Calculated properties

compound, space group, case, functional, remark, magnetic moment [μB/atom]
TiCr2VC2, "P6_3/mmc, No. 194", in the TiCr2AlC2 lattice, PBEsol, doubtful, 0.06
Cs2PbCrCl6, "Fm-3m, No. 225", ferromagnetic configuration, PBEsol, -, 0.40
Ca2FePtO6, "R-3, No. 148", -, PBEsol, -, 0.39
Ru3AlCo3, "R3m, No. 160", "uniaxial ε_[0001] = -3.6%, ε⊥ = 0", PBEsol, not the ground state, 0.50